Computed values

CoFe5O8 (C2/m) was studied in hybrid DFT (HSE06), where its calculated Eg equals 0.80 eV.